{"formula": "gaseous (SiH3)2O", "case": "name: disiloxane", "xc": "binary-encounter-Bethe (BEB) theory on Hartree-Fock orbitals with an ωB97M-V threshold", "remark": "this method missed its lab check", "peak total electron-impact ionisation cross-section [Å²]": 9.23}
{"formula": "interstitial H in amorphous In-Ga oxide (In:Ga = 1:1)", "case": "180-atom sample no. 8", "xc": "HSE06 (relaxed in HSE06) + transition-state theory with r2SCAN prefactors", "remark": "a learned potential made the glass; the activation energy is too high, to judge by measurements", "log10(D [cm²/s]) (q = +1, T = 100 °C)": -20.8}